We ran PBEsol+D3 on Ag2CdSnS4 (I-42m) and found that its formation energy is -0.42 eV/atom. Experimentally, Ag2CdSnS4 (phase not stated) has a formation enthalpy of -383.3 kJ/mol (298 K).

When Ru2Ir2Cu3Al7 (P4mm) is calculated with DFT-LDA (remark: doubtful: it includes the strain energy of another functional's geometry), the formation energy is -0.60 eV/atom.